PbSnO2 (Pmma, no. 51), ultrathin sheet, layer count 2 / vdW-DF-cx / ionization potential (IP): 4.0 eV
MgS2 (R-3m), (11-20) surface, 15.9 Å film / r2SCAN+D4 / ionization potential (IP): 5.3 eV
Ga2NAs (R3m), (11-20) surface, 7.1 Å film / DFT-LDA / ionization potential (IP): 5.0 eV
SnGeO4 (100) surface (Cmmm, no. 65), 6.5 Å thick / RPBE / ionization potential (IP): 7.9 eV
PbSb2O6-type strontium metaantimonate (10-11) surface, 3.5 Å thick / DFT-LDA / ionization potential (IP): 6.6 eV
iron thiophosphate (FePS3), neutral P vacancy (V_P) in a sheet, 30 atoms per supercell / DFT-LDA / ionization potential (IP): 5.1 eV
Ga3PAs2 (010) surface (Imm2, no. 44), 11.8 Å thick / HSE06@PBE / ionization potential (IP): 5.4 eV
chalcopyrite copper indium ditelluride (110) surface, 4.5 Å thick / GGA-PBE / ionization potential (IP): 4.8 eV